At the r2SCAN level, O substituting for As near the interface of Al2O3 with As-terminated In0.5Ga0.5As(001) (d = 4.4 Å into In0.5Ga0.5As, interface 1: upper As-term. In0.5Ga0.5As(001)/Al2O3) (remark: one site in one model; a metastable level in HSE06; includes a wider rearrangement of the stack; the same calculation in HSE06 missed its lab check) shows a 0/-1 CTL relative to the In0.5Ga0.5As VBM of 0.05 eV.